With r2SCAN, we obtain for O at the coincidence interface of Cu(001) with TiN(001) (most stable site, one solute atom per 0.83 nm², matched at 13:9 surface cells, rotated by 33.7°, TiN strained by 1.5% and 1.5%) (remark: an idealized interface, with no sites tried inside the TiN) a shortest O-Ti distance from the solute of 1.89 Å, a shortest O-Cu distance from the solute of 2.01 Å, a Bader charge of the O solute of -1.20 e and a Voronoi volume of the O solute of 9.1 Å³.